{"compound": "(Be, Ti)-codoped w-GaN with Be on 16.7% and Ti on 16.7% of cation sites", "system": "stress-free, Ga₃₂Be₈Ti₈N₄₈ SQS supercell, one configuration", "method": "r2SCAN meta-GGA", "remark": "not checked against measurements", "thickness-mode electromechanical coupling coefficient kt² [%]": 3.0}
{"compound": "calcium fluoride (CaF₂)", "space_group": "#225", "system": "fluorite phase, (001)[100] shear deformation with the remaining strain components free to relax", "method": "r2SCAN meta-GGA", "minimum acoustic wave modulus ρv_min² (21% shear strain) [GPa]": 12.2}
{"compound": "one Pd atom on free-standing pristine monolayer 1T-PtSe2", "method": "RPBE on r²SCAN+rVV10 geometries", "remark": "the same calculation in r2SCAN+rVV10 missed its lab check", "adsorption energy at the most stable site, relative to the isolated atom (positive = bound) [eV]": 1.72}
{"compound": "isolated system of one neutral oxygen atom and one neutral sulfur atom", "system": "lowest-energy state found, μ > 0 for S(δ+) polarity", "method": "scalar-relativistic r²SCAN", "μ at 0.8 Å separation [D]": -1.58, "μ at 0.9 Å separation [D]": -1.23, "μ at 1 Å separation [D]": -0.71, "μ at 1.1 Å separation [D]": -0.15, "μ at 1.2 Å separation [D]": 0.39, "μ at 1.3 Å separation [D]": 0.84}
{"compound": "unsupported 6-cation-layer ZrO₂ (100) slab cleaved from the monoclinic P21/c phase", "system": "with 4 adsorbed H₂O per face in a 28 Å² surface unit cell", "method": "r²SCAN on r²SCAN+rVV10 geometries", "remark": "not checked against measurements; some molecules are loosely bound and turn easily; sensitive to the arrangement of H", "magnitude of the vacuum-level offset between the two faces [eV]": 0.09}
{"compound": "LaGaO₃ ilmenite", "system": "cell relaxed at zero pressure", "method": "r²SCAN+rVV10", "remark": "not checked against measurements; the ilmenite-type cell is probably only metastable; the ilmenite-type cell's phonons weren't tested", "energy relative to perovskite [meV per formula unit]": 1197.1}
{"compound": "H_i near the SiO₂/Si₀.₇₅Ge₀.₂₅(001) interface, Si₀.₇₅Ge₀.₂₅ strained to Si", "system": "2.0 Å into the amorphous SiO2 from interface 2, bonded to 1 O at charge +1, bonded to 1 H at charge -1, Fermi level at the VBM of Si0.75Ge0.25, against H2 molecules", "method": "r2SCAN meta-GGA", "remark": "one site in one model; the defect moves or rebonds away from this site; not checked against measurements", "defect formation energy E_f for q = 0 [eV]": 1.29}
{"compound": "stack of SiO2 on GaN(1-100)", "system": "interface (2)", "method": "HISS", "remark": "one small model of the interface; the same calculation in HSE06 missed its lab check", "height of the GaN valence band maximum above that of amorphous SiO₂ [eV]": 1.50, "ΔEC = EC(a-SiO₂) − EC(GaN) [eV]": 2.99}
{"compound": "AlTi₂N", "space_group": "#194", "system": "point defect Hᵢ, another low-energy site, H coordinated by 3 Ti, 3 Al and 1 N, 2.03 Å from the nearest ideal Ti lattice site", "method": "r2SCAN meta-GGA", "remark": "not checked against measurements", "energy relative to the most stable r2SCAN site (H with 1 Al and 3 Ti neighbors) excluding zero-point energy [eV]": 0.03}
{"compound": "the bcc W(110) / 7 atomic planes of Ta-terminated rock-salt TaN(111) / bcc W(110) junction", "system": "listed from the bottom up, matched at 6:5:6 surface cells, strained by up to 1.3%, each crystal's close-packed rows turned from the last one's by 19° then 19°", "method": "r2SCAN meta-GGA", "remark": "an idealized interface", "Bader charge transfer per unit area, bottom W (positive when this W donates electrons) [e/nm²]": -2.6, "areal Bader charge density of the TaN [e/nm²]": 5.2, "net charge per unit area of the top W from Bader analysis [e/nm²]": -2.6}
{"compound": "amorphous In-Ga-Zn-O (In:Ga:Zn = 1:2:1)", "system": "O atom (bonded to 1 In, 1 Ga and 2 Zn; 2.23 Å from the defect) at an O vacancy holding two H (charge 0; as two H on metals; the missing O was bonded to 1 Ga and 3 Zn; nearest metals Zn at 1.7 Å, Zn at 1.9 Å, Zn at 1.9 Å, Ga at 2.4 Å and In at 3.5 Å)", "method": "r2SCAN meta-GGA", "remark": "not checked against measurements; a learned potential made the glass; includes a lasting rearrangement of the glass; with the core hole its sign may differ", "O 1s binding energy shift without final-state effects, relative to the O average in the defect-free film [eV]": 0.09, "defect-induced initial-state shift in the O 1s binding energy of the same atom [eV]": 0.96}
{"compound": "gaseous Si(NMe2)2(OiPr)", "system": "name: bis(dimethylamido)(isopropoxo)silicon", "method": "ωB97X-D3(BJ)", "ZPE correction [eV]": 7.242}
{"compound": "a-Al₂O₃ functionalized with OH at 7.2 groups/nm²", "system": "Si atom (bonded to 4 F, and to O of the surface) of intact adsorbed SiF4, at a coverage of 0.90/nm²", "method": "HSE06 ΔSCF on r²SCAN+rVV10 geometries", "remark": "its lab check passed, but had no case like this; one small patch, and a learned potential made the glass; the surface is metastable, as it has a lower form; a bond of the surface opens", "silicon 2p3/2 ionisation energy referred to the adsorbate-free surface's vacuum level after calibration against a single measured line [eV]": 109.63}
{"compound": "Ti₅Ge₃", "space_group": "#193", "method": "r2SCAN meta-GGA", "lattice parameter a [Å]": 7.547, "lattice parameter c [Å]": 5.196, "experiment": "a = 7.552, c = 5.234 Å (Mn5Si3 type (D8_8), X-ray diffraction)"}
{"compound": "Fe2P-type palladium silicide", "method": "optB88-vdW//rev-vdW-DF2", "remark": "counts from a falsely ferromagnetic state of an element", "ΔHf(298 K), harmonic approximation [eV per atom]": -0.608}
{"compound": "breaking of the silicon-silicon bond in SiH₂(OH)-SiF₃ (a molecular model of silicon) by the F⁻ ion in water", "system": "1 M etchant, 3 more waters treated explicitly, associative channel", "method": "PBE0-D3(BJ)/SMD//B3LYP-D4", "remark": "this method missed its lab check", "Gibbs energy of the fourth transition state relative to the separated reactants (Si-O forms and H transfer, 25 °C) [kJ/mol]": 15.4, "G_rel of the product complex (25 °C, reference: infinitely separated reactants) [kJ mol⁻¹]": -55.6}
{"compound": "(0001)-cut slab of B4 (wurtzite, P63mc) AlN with 6 cationic layers and vacuum on both sides", "system": "2 by 2 cell, the positive face taking up 2 F⁻ and the negative face the same number of H⁺ for every 33 Å²", "method": "r²SCAN+rVV10", "remark": "not checked against measurements", "avg. bond length (cation layer no. 1 from the +P surface) [Å]": 1.808, "avg. bond length (cation layer no. 2 from the +P surface) [Å]": 1.869, "avg. bond length (cation layer no. 3 from the +P surface) [Å]": 1.869, "avg. bond length (cation layer no. 4 from the +P surface) [Å]": 1.870, "avg. bond length (cation layer no. 5 from the +P surface) [Å]": 1.868, "avg. bond length (cation layer no. 6 from the +P surface) [Å]": 1.858}
{"compound": "amorphous WO₃ slab with a surface OH density of 4.1 per nm², modeling the native oxide on tungsten", "system": "reaction C3H9Si* + H2 → C3H10Si + H* at a full inhibitor layer of (dimethylamino)trimethylsilane (bound by SiMe3(NMe2) + H* → SiC3H9* + C2H7N; 2.7 per nm²), supercell area 1.46 nm², p_gas = 10 Pa", "method": "transition-state theory on HSE06-D3(BJ)//r²SCAN+rVV10", "remark": "r2SCAN+rVV10 missed its lab check on layers' densities and losses; one patch of a glass that a learned potential made", "log10[k_des(product) (s⁻¹)] at 250 °C": 12.7}
{"compound": "quartz (silicon dioxide)", "space_group": "#154", "system": "point defect Fe_Si, ground-state structure at each charge state q", "method": "HSEsol", "remark": "the supercell may bias an open shell's anisotropy; not checked against measurements", "algebraically smallest eigenvalue of Pij, the elastic dipole tensor, in the -1 charge state with EF at the valence-band edge (positive if the crystal expands) [eV]": 0.7, "intermediate principal double-force moment of the defect (elastic dipole, positive = expansive), charge -1, Fermi level at the top of the valence band [eV]": 1.5, "largest elastic dipole eigenvalue at charge -1, Fermi energy at the valence-band maximum (positive if the lattice expands) [eV]": 5.9}
{"compound": "CH₃N(C)CH₂CH₂NCH₃* on Al/Ni-terminated NiAl(110)", "method": "optB88-vdW//rev-vdW-DF2", "remark": "the same calculation in rev-vdW-DF2 missed its lab check", "formation energy taking CH₄(g), NH₃(g) and H₂(g) as reference states [eV]": 5.48}
{"compound": "amorphous In-Ga-Zn oxide (In:Ga:Zn = 5:1:3)", "system": "O atom (bonded to 3 In and 1 Ga; 2.50 Å from the defect) at interstitial H (charge -1; as H on metal; nearest metals In at 1.9 Å, In at 2.1 Å, Ga at 2.2 Å, Zn at 3.0 Å and Zn at 3.1 Å)", "method": "LAK on r²SCAN geometries", "remark": "such values missed their lab check; a learned potential made the glass; usually not the lowest form at this charge", "¹⁷O NMR quadrupolar coupling parameter C_Q [MHz]": 2.22}
{"compound": "MoF₂* + H* → MoF* + HF* step on the (111) surface of Mo", "method": "harmonic transition-state theory on rev-vdW-DF2", "remark": "this method missed its lab check on barriers", "log10 of the forward rate constant in site⁻¹ s⁻¹ at 200 °C and unit coverages": -4.1, "log10 of the forward rate constant in site⁻¹ s⁻¹ at 300 °C and unit coverages": -1.0, "log10 of the forward rate constant in site⁻¹ s⁻¹ at 400 °C and unit coverages": 1.2, "300 °C reverse rate constant per site at unit coverages, log10(k/s⁻¹)": 12.8}
{"compound": "4H-silicon carbide", "system": "Va_C–As_Si center, hexagonal Si site plus cubic (k) C site, M(q = 0) = 1 μ_B, M(q = -1) = 0 μ_B", "method": "DD-r²SCAN", "mass-weighted structural difference ΔQ = (Σ mi ΔR_i²)^½ between charge states 0 and -1 [amu^½ Å]": 2.39, "largest single-atom relaxation between charge states 0 and -1 [Å]": 0.32}
{"compound": "amorphous MoO3 with 4.1 OH per nm² (a model of molybdenum's native oxide)", "system": "reaction [C6H5N]H* + MoO2Cl2 → [C6H5N]MoO2Cl* + HCl at a full inhibitor layer of aniline (bound by aniline + OH* → C6H6N* + H2O; 2.7 per nm²), less one molecule per cell,, 1.46 nm² cell", "method": "r²SCAN+rVV10", "remark": "not checked against measurements; one patch of a glass that a learned potential made", "adsorbed-product state energy with respect to the isolated reactants [eV]": 0.16, "E(separated products) − E(separated reactants) [eV]": 0.52}
{"compound": "beta-silicon nitride", "system": "point defect Tiᵢ, overall spin moment 2 μB when the defect charge is 0, 1 μB when it is -1, metastable arrangement when it is 0", "method": "HSE06 hybrid DFT", "remark": "one charge is never the lowest (negative U); such barriers missed their lab check, and real ones can be far lower", "height of the crossing point above the initial-state minimum in the configuration coordinate diagram, electron capture at q = 0 [eV]": 1.33, "Marcus barrier height for electron trapping at the defect with charge 0 [eV]": 0.37, "ΔEb for h⁺ capture (Marcus), initial charge state -1 [eV]": 2.03}
{"compound": "interstitially incorporated N₂ molecule in amorphous InGaZnO₄ prepared by melt quenching at 3 K/ps", "system": "at the edge of a void, where it stays intact as N₂ at net charge 0, neither N attached to a metal, electron chemical potential at the CBM, N₂ gas reservoir", "method": "r2SCAN meta-GGA", "remark": "a learned potential made the glass; not checked against measurements; without dispersion; one site in one model; includes a lasting rearrangement of the glass", "E^f (q = 0) [eV]": 0.92}
{"compound": "gaseous SH(NEtMe)⁻", "system": "doublet, in loosely held pieces, anion of: (ethylmethylamido)hydridosulfur", "method": "ωB97X-D3(BJ)", "Hirshfeld charge on S [e]": -0.76, "Hirshfeld ρs(S)": 0.02}
{"compound": "elementary step acac* + N₂H₄* -> Hacac* + NH₂NH* on the Rh(211) surface", "system": "Hacac: acetylacetone (enol), acac: acetylacetonate", "method": "RPBE//rev-vdW-DF2", "remark": "not checked against measurements", "reaction energy E_rxn, non-interacting separate adsorbates [eV]": 0.00}
{"compound": "Cu(110) (clean surface)", "system": "H2 adsorbed, supercell area 1.08 nm², p_gas = 10 Pa", "method": "transition-state theory on r²SCAN+rVV10", "base-10 logarithm of the equilibrium fractional coverage of the intact adsorbate at 250 °C, without reactions": -8.3}
{"compound": "AlIr", "space_group": "#221", "system": "self-supporting film (orientation (110), thickness 1.06 nm), 5-atomic-layer slab, ordered H adsorption on the top side at a coverage of 7.9 × 10¹⁴ atoms/cm², conduction along [001] at 300 K", "method": "PBEsol + non-self-consistent spin-orbit coupling on rescaled r²SCAN geometries", "remark": "not checked against measurements", "ballistic-limit G/W (chemical potential shift Δμ = -0.2 eV) [G₀/nm]": 9.50, "ballistic-limit G/W (chemical potential shift Δμ = -0.1 eV) [G₀/nm]": 8.82, "ballistic-limit G/W (chemical potential shift Δμ = +0.1 eV) [G₀/nm]": 8.12, "ballistic-limit G/W (chemical potential shift Δμ = +0.2 eV) [G₀/nm]": 7.19}
{"compound": "silicon (100) surface in the 2×1 reconstruction with one hydrogen atom bonded to each dimer atom", "system": "Si atom (in Cl3Si; bonded to 3 Cl, and to Si of the surface) of the adsorbed product of the step Si-H* + SiCl4 → Si-SiCl3* + HCl, at a coverage of 0.85/nm²", "method": "HSE06 ΔSCF on r²SCAN+rVV10 geometries", "remark": "not checked against measurements; the product may have lower forms", "Si 2p3/2 core-level shift with respect to Si bound to 4 Cl atoms in gaseous SiCl₄ [eV]": -3.19}
{"compound": "[Fe(C₄H₅NO₄)(H₂O)₃]+ in water", "system": "octahedral, sextet, ligand bound by 1 amine N and 2 carboxyl O; ligand, in any protonation state: L-aspartate", "method": "ωB97M-V/SMD//B3LYP-D4 with no outer waters", "energy of the highest occupied molecular orbital [eV]": -10.366, "E_LUMO (possibly a diffuse state) [eV]": -1.571, "implicit-solvent free energy of solvation [kJ mol⁻¹]": -478.9, "molecular dipole moment referenced to the center of mass [D]": 23.82}